We ran r2SCAN ΔSCF on r2SCAN+rVV10 geometries on a C atom (in C14H17Ru; bonded to 3 C and Ru; one of 2 alike) of the adsorbed product of the step Ru(EtCp)2 → C14H17Ru* + H* (Ru(EtCp)2 dissociates at a C-H bond of an ethyl's CH3) on Ir(111) (clean surface) (areal coverage of 0.98 per square nanometer) (remark: not checked against measurements; the product may have lower forms) and found that its core-level C 1s binding-energy shift (relative to C bonded to 3 C and Ru in gaseous Ru(EtCp)2, after adding the adsorbate-free surface's work function) is 0.07 eV, its initial-state part of the C 1s shift (relative to C bonded to 3 C and Ru in gaseous Ru(EtCp)2, after adding the adsorbate-free surface's work function) is 1.87 eV and its final-state (screening) part of the C 1s shift (relative to C bonded to 3 C and Ru in gaseous Ru(EtCp)2, after adding the adsorbate-free surface's work function) is -1.80 eV.
When the reaction of H3PO4 with GeH2(SiH3)–SiH3 (model compound for SiGe) that cleaves the Ge–Si linkage in aqueous solution (3 additional explicit water molecules, 1 M etchant, direct pathway without adduct formation) is calculated with ωB97M-V/C-PCM//B3LYP-D4 (remark: this method missed its lab check), the G(reactant complex) − G(separated reactants) at 25 °C is 37.5 kJ/mol, the Gibbs free energy of the transition state (Ge–O formation, Ge–Si cleavage, 3 H transfers) relative to the separated reactants at 25 °C is 193.9 kJ/mol and the Gibbs free energy change from the separated reactants to the product complex at 25 °C is 13.2 kJ/mol.
When Pca2₁ ZrO2 with Al on 6.25% and Ta on 6.25% of the cation sites (0 GPa, one Zr28Al2Ta2O64 quasirandom supercell, spatially uniform +P to −P switching, tetragonal pathway) is calculated with HSE06 on r2SCAN+rVV10 geometries (remark: not checked against measurements), the ΔEsw (switching barrier) is 24.4 meV per formula unit.
We ran RPBE-D3//r2SCAN+rVV10 on CO2 adsorbed on amorphous SiO2 with 4.1 OH per nm² (coverage 0.69 per nm², reacted: its C on 1 O, 1 of its O on 1 Si, inserted into a surface bond, and in the surface 1 Si-O bond opened) (remark: the same calculation in r2SCAN+rVV10 missed its lab check; one small patch, and a learned potential made the glass; the surface is metastable, as it has a lower form; other products may be lower) and found that its E_ads for reactive adsorption from the gas phase (negative if exothermic) is -0.11 eV.
When a surface Al atom (bonded to 3 O, and to Cl of the adsorbate; 0.5 Å above the adsorbate-free surface's top heavy atom) beside reacted SnCl4 (split into Cl3Sn (on Al and O) and Cl (on Al)) on clean α-Al2O3(0001) (areal coverage of 0.73 per square nanometer) is calculated with PBEsol ΔSCF on r2SCAN+rVV10 geometries (remark: its lab check passed, but had no case like this; other products may be lower), the XPS chemical shift of Al 2p3/2 from the substrate component is -0.70 eV.
We ran one-shot HSE06 on r2SCAN+rVV10 orbitals and geometries on a free-standing (100) film of 6 cation layers cut from polar orthorhombic (Pca21) ZrO2 (polar axis c, with 1 × (O replaced by 2 Cl) on each face per 26 Å² cell) (remark: not checked against measurements) and found that its surface formation energy (mean of both faces, relative to the crystal and free HCl and H2O at 0 K) is 0.9 J/m^2, its relative energy ΔE with the bulk m-phase (P21/c) and isolated HCl and H2O at 0 K as reference states is 313.3 meV per cation, its E_rel of the parent crystal (reference: bulk monoclinic P21/c) is 62.4 meV per cation, its substitution energy per O replaced with 2 Cl, relative to the clean slab, with HCl as reactant and H2O as by-product (negative if exothermic) is -0.699 eV and its ionisation energy minus that of the adsorbate-free film (taken from the bulk valence band edge, mean of both sides) is 0.75 eV.
We ran scalar-relativistic r2SCAN on an isolated neutral Sr–Xe atom pair (lowest state found, referenced to the free atoms) (remark: not checked against measurements) and found that its potential energy of interaction with the atoms 0.35 Å apart is 8083.8 eV, its potential energy of interaction with the atoms 0.4 Å apart is 5545.8 eV, its potential energy of interaction with the atoms 0.45 Å apart is 3958.6 eV, its potential energy of interaction with the atoms 0.5 Å apart is 2937.0 eV, its potential energy of interaction with the atoms 0.6 Å apart is 1716.3 eV and its potential energy of interaction with the atoms 0.7 Å apart is 1023.1 eV.
When the intermediate that forms when the F⁻ ion cleaves the In–N bond of an aqueous In(OH)2(H2O)-NHIn(OH)2(H2O) cluster representing InN (3 further explicit waters, etchant at 1 mol/L, a path on which the metal first binds the new group; at this point: with the bond whole and a new group other than water on the metal) is calculated with ωB97M-V/SMD//B3LYP-D4, the Wiberg bond order between the central In and the leaving N is 0.47, the central In atomic charge (IAO) is 1.57 e, the IAO atomic charge on the departing N atom is -1.01 e and the In-F Wiberg bond order (new bond) is 0.35.